Q: What does HSEsol give for Mn_{Si} (site 4 of 5) in Si₅CGe₄ [Cm] (site fraction 1/20)?
A: The density of states within about 0.4 eV of the Fermi energy is 0.052 states/eV per atom, the spin polarization around the Fermi energy is 50.39 %, the M_tot per cell is 3.115 Bohr magnetons and the maximum local spin moment is 3.332 Bohr magnetons.